Computed values

DFT-HSE06 gives Mg on Hf's site next to W on Hf's site in HfZrO4 (Pc) (polar orthorhombic phase, Hf and Zr in alternate (001) planes, charge -2, spin 1, about C1 symmetry, nucleus: Zr with 7 O at 2.03 to 2.26 Å, 3.4 Å from the atom with the most spin) (remark: hardly checked against measurements for such a metal; the isotropic part is numerically unsure by about 3 MHz; the isotropic part lacks core polarization) a principal ⁹¹Zr hyperfine value (smallest in size) of -7.11 MHz, a principal ⁹¹Zr hyperfine value (middle in size) of -7.82 MHz and a principal ⁹¹Zr hyperfine value (largest in size) of -8.40 MHz. DFT-HSE06 gives an aluminum–nitrogen defect pair (AlZr–NO) in monoclinic ZrO₂ (charge +3, spin 1/2, on the O site with 3 Zr at a mean 2.09 Å, about C1 symmetry, nucleus: Zr with 7 O at 2.03 to 2.40 Å, 3.38 Å from the atom with the most spin) (remark: the isotropic part is numerically unsure by about 3 MHz; the isotropic part lacks core polarization) a principal ⁹¹Zr hyperfine value (smallest in size) of -3.81 MHz, a principal ⁹¹Zr hyperfine value (middle in size) of -3.92 MHz and a principal ⁹¹Zr hyperfine value (largest in size) of -7.11 MHz. DFT-HSE06 predicts that an yttrium–zirconium defect pair (YHf–ZrHf) in o-HfO₂ (Pca2₁, no. 29) (charge +1, spin 1, about C1 symmetry, nucleus: Zr with 7 O at 2.03 to 2.26 Å, part of the defect, 4.37 Å from the atom with the most spin) (remark: the isotropic part is numerically unsure by about 3 MHz; the electron may be partly the host's own; the isotropic part lacks core polarization) has a principal ⁹¹Zr hyperfine value (smallest in size) of 0.08 MHz, a principal ⁹¹Zr hyperfine value (middle in size) of -0.12 MHz and a principal ⁹¹Zr hyperfine value (largest in size) of -0.14 MHz.